Calculated properties

## 4H-SiC, Be-Cl pair (Be_Si–Cl_C), ground-state configuration in each charge state
DFT-r2SCAN results
remark: not checked against measurements
lowest principal value of the elastic dipole (positive if it expands the crystal) (charge +1, Fermi level at the valence band top): 6.8 eV
middle principal value of the elastic dipole (positive if it expands the crystal) (charge +1, Fermi level at the valence band top): 11.2 eV
highest principal value of the elastic dipole (positive if it expands the crystal) (charge +1, Fermi level at the valence band top): 12.0 eV

## O/Cu(111) at a coverage of 9.1 atoms/nm², recoil ejection of O from the surface, O knocked outward at 0° to the surface normal, starting 1.45 Å below the highest atom, 4 O-Cu bonds to the substrate, 0.66 nm² supercell at 0 K
PBEsol on r2SCAN geometries results
remark: the same calculation in r2SCAN missed its lab check on differences between elements' cohesive energies
frozen-atom removal energy (to take neutral O far away with every atom frozen): 6.43 eV

## one phosphorus atom adsorbed on a 1T-phase ZrS2 monolayer
r2SCAN+rVV10 results
distance to the nearest S atom (at its lowest site): 2.08 Å
height above the clean surface's outermost atom (at its lowest site): 1.49 Å
Bader charge (at its lowest site): 0.22 e
magnitude of its Hirshfeld spin moment (at its lowest site): 0.68 μB

## vitreous LaAlO3, one H2O molecule, lowest-energy interstitial site of one cell, centre 2.26 Å from the nearest pristine host atom, shortest contact with the host H···O 1.44 Å
rev-vdW-DF2 on r2SCAN+rVV10 geometries results
remark: not checked against measurements; a learned potential made the glass; for the intact gas, which may also react with the glass; a lower site may be missing
solution energy (from the free gas, negative if bound): -0.54 eV